Calculated properties

| formula | space group | theory | result |
|---|---|---|---|
| perovskite KMgF3 | Pm-3m | HSE06 | calculated least direct gap 9.91 eV |
| tetragonal In₄Ag₈Sr | I4/mmm, #139 | r²SCAN | density 8.63 g/cm³; energy above competing phases 70 meV/atom; cohesive energy 2.75 eV/atom; states at Fermi level 0.32 per eV per atom |
| rhombohedral Al₁₅GaSb₁₆O₄₈ | R3, #146 | HSE06 | calculated band gap 3.87 eV |
| tetragonal CdHgMg₂S₄ | I-42m, #121 | HSE06 | calculated least direct gap 2.59 eV |